DFT results

Formula  Case  Theory  Remark  Centroid of the second-lowest majority-spin Zr d band in the conduction band, measured from the valence band maximum [eV]  Lower band edge of the next-to-lowest majority-spin Zr d level inside the conduction band, above EV [eV]  E_top(second-lowest Zr d level, majority spin, in CB) − E_VBM [eV]  Zirconium (Zr) d level filling, second-lowest majority-spin level in the conduction band [%]  Zr character of the second-lowest majority-spin Zr d resonance in the conduction band [%]
GaN (P63mc) with Zr on 6.25% of the Ga sites (2.7×10²¹ cm⁻³)  periodic array of neutral dopants, at the undoped r2SCAN lattice, no spin-orbit coupling  HSE06 on r²SCAN geometries  not checked against measurements; dopant states pin the Fermi level, so the carrier count is an estimate  5.30  5.16  5.39  0.0  50